DFT results

According to r2SCAN with HSE06 band edges, B incorporated on the O sublattice (BO) in hexagonal La2O3 (on the 1a site with 6 La + 6 O neighbours at a mean 2.94 Å) (remark: r2SCAN misplaces the host's 4f levels; a charge may not be stable; the host's gap may be too narrow) has a donor level (+1/0) above Ev of 3.68 eV, a donor level (+1/0) below Ec of 1.60 eV, an acceptor level (0/-1) above Ev of 3.75 eV and an acceptor level (0/-1) below Ec of 1.54 eV.

According to r2SCAN with HSE06 band edges, an interstitial B atom (B_{i}) in beta-Si3N4 (remark: a lower state may be missing; the guest may have taken a host atom's site; the host's gap may be too narrow) has a double donor level (+2/+1) above Ev of 1.72 eV, a double donor level (+2/+1) below Ec of 4.05 eV, a donor level (+1/0) above Ev of 3.46 eV and a donor level (+1/0) below Ec of 2.31 eV.